DFT results

At the HSE06 on r2SCAN geometries level, a Zn atom (neighbours O at 1.92, 1.93 and 1.95 Å; nearest metal In at 2.86 Å; 1.81 Å from the defect) at an O vacancy with one H 2.4 Å away (charge 0; as H on metal; the missing O was bonded to 2 In and 1 Zn; the metals nearest to the vacant site are In at 1.8 Å, Zn at 1.8 Å, In at 2.4 Å, In at 3.1 Å and Zn at 3.7 Å) in indium zinc oxide (amorphous, 1 In per 2 Zn) (remark: a learned potential made the glass; this form is never the stable one in HSE06) shows a l = 0 component of the spin population in the atom's PAW augmentation sphere of 0.025 electrons, a p contribution to the atom's net spin in its projector augmented-wave (PAW) sphere of 0.045 electrons and a d contribution to the atomic spin moment inside the PAW sphere of 0.013 electrons. At the LAK on r2SCAN geometries level, an H atom (neighbours Ga at 1.71 Å (which has 4 O), Zn at 1.74 Å (3 O); nearest O at 2.61 and 2.64 Å) at an O vacancy holding one H (charge 0; as H on metal; the missing O was bonded to 2 Ga and 1 Zn; nearest metals Ga at 1.8 Å, Zn at 2.0 Å, Ga at 2.2 Å, Ga at 2.6 Å and Ga at 2.8 Å) in gallium zinc oxide (amorphous, 5 Ga per 1 Zn) (remark: a learned potential made the glass; it may ionize in a larger cell; this form is never the stable one in HSE06) shows a l = 0 component of the spin population in the atom's PAW augmentation sphere of 0.025 electrons.